Simulation summary

formula & space group & method & film's extinction coefficient k at 365 nm & film's refractive index n at 365 nm \\
\hline
Mg3Ni2O4(O2) & C2/m & r2SCAN with the gap of HSE06, with independent particles & 0.00 & 2.02 \\
Ru$_{2}$Tm$_{3}$Ge$_{3}$ & Cmcm, orthorhombic & r2SCAN, with independent particles & 2.19 & 2.74 \\
Heusler SnTiFe$_{2}$ & Fm-3m, cubic & r2SCAN, with independent particles & 2.78 & 2.68 \\
Nb$_{4}$TaC$_{5}$ & I4/m, tetragonal & r2SCAN, with independent particles & 1.57 & 3.36 \\
Sc$_{4}$C$_{2}$S & R-3m, rhombohedral & r2SCAN, with independent particles & 1.63 & 2.73 \\
CuYSi & P6$_{3}$/mmc, hexagonal & r2SCAN, with independent particles & 1.65 & 2.70 \\
ZnCu$_{2}$SiTe$_{3}$S & Cm, monoclinic & r2SCAN+rVV10 with the gap of HSE06, with independent particles & 0.89 & 3.66 \\
ZrCa$_{4}$N$_{4}$ & P-1, triclinic & r2SCAN with the gap of HSE06, with independent particles & 0.37 & 3.03 \\
Er$_{5}$CuS$_{4}$ & I4/m & r2SCAN+rVV10, with independent particles & 1.31 & 1.97 \\
Sc$_{5}$GeS$_{4}$ & I4/m, tetragonal & r2SCAN, with independent particles & 1.53 & 2.09 \\
Ho5S7 & C2/m & r2SCAN, with independent particles & 0.25 & 2.99 \\
Fe$_{2}$MnGe$_{3}$ & Cmmm, orthorhombic & r2SCAN, with independent particles & 2.42 & 2.84 \\